r2SCAN+rVV10 with HSE06 band edges run on BeO(10-10) (P63mc)/CuAlO2(11-20) (R-3m) heterojunction finished: hole barrier from the film into the substrate = -3.15 eV, electron barrier from the substrate into the film = 2.95 eV
r2SCAN+rVV10 with HSE06 band edges run on LiCl(100) (Fm-3m)/HfO2(001) (Pbca) heterojunction, coincidence cell 2 finished: hole barrier from the film into the substrate = 0.0159 eV, electron barrier from the substrate into the film = 1.90 eV
r2SCAN+rVV10 with HSE06 band edges run on LaYO3(001) (Pnma)/SiC(110) (F-43m) heterojunction finished: hole barrier from the film into the substrate = -1.68 eV, electron barrier from the substrate into the film = 2.46 eV
r2SCAN+rVV10 with HSE06 band edges run on CaF2(111) (Fm-3m)/LuPO4(100) (I41/amd) heterojunction finished: hole barrier from the film into the substrate = -1.16 eV, electron barrier from the substrate into the film = 0.0401 eV
r2SCAN+rVV10 with HSE06 band edges run on Fm-3m LiCl(100) on I41/a BaWO4(101), fit 2 finished: hole barrier from the film into the substrate = 0.348 eV, electron barrier from the substrate into the film = 2.02 eV
r2SCAN+rVV10 with HSE06 band edges run on PbBrF(001) (P4/nmm)/AuI(001) (P42/ncm) heterojunction finished: hole barrier from the film into the substrate = -2.05 eV, electron barrier from the substrate into the film = -0.894 eV
r2SCAN+rVV10 with HSE06 band edges run on P63mc GaN(11-20) on Cm ScAl3N4(010) [wurtzite (11-20)] finished: hole barrier from the film into the substrate = 0.697 eV, electron barrier from the substrate into the film = -1.14 eV
r2SCAN+rVV10 with HSE06 band edges run on KF(100) (Fm-3m)/Si(110) (Fd-3m) heterojunction, coincidence cell 4 finished: hole barrier from the film into the substrate = -4.55 eV, electron barrier from the substrate into the film = 2.74 eV
r2SCAN+rVV10 with HSE06 band edges run on CaPtF6(11-20) (R-3)/PbS(100) (Fm-3m) heterojunction finished: hole barrier from the film into the substrate = -3.80 eV, electron barrier from the substrate into the film = 0.403 eV
r2SCAN+rVV10 with HSE06 band edges run on Fm-3m Xe(100) on Fm-3m ScN(100) finished: hole barrier from the film into the substrate = -4.25 eV, electron barrier from the substrate into the film = 1.80 eV
r2SCAN+rVV10 with HSE06 band edges run on ZnO(10-10) (P63mc)/Cu2CdSiS4(110) (Pmn21) heterojunction finished: hole barrier from the film into the substrate = -1.32 eV, electron barrier from the substrate into the film = -1.16 eV
r2SCAN+rVV10 with HSE06 band edges run on F-43m ZnS(110) on I-42d CuAlS2(110) finished: hole barrier from the film into the substrate = -0.645 eV, electron barrier from the substrate into the film = -0.377 eV
r2SCAN+rVV10 with HSE06 band edges run on BN(0001) (P63/mmc)/CdSe(0001)B (P63mc) heterojunction, coincidence cell 2 finished: hole barrier from the film into the substrate = -1.66 eV, electron barrier from the substrate into the film = 2.40 eV
r2SCAN+rVV10 with HSE06 band edges run on KMgF3(110) (Pm-3m)/ZrOS(110) (P213) heterojunction finished: hole barrier from the film into the substrate = -4.52 eV, electron barrier from the substrate into the film = 1.79 eV
r2SCAN+rVV10 with HSE06 band edges run on P4/nmm LiOH(001) on F-43m ZnSe(100) finished: hole barrier from the film into the substrate = -2.46 eV, electron barrier from the substrate into the film = 1.39 eV
r2SCAN+rVV10 with HSE06 band edges run on NaF(100) (Fm-3m)/PbSe(100) (Fm-3m) heterojunction, coincidence cell 2 finished: hole barrier from the film into the substrate = -4.41 eV, electron barrier from the substrate into the film = 4.11 eV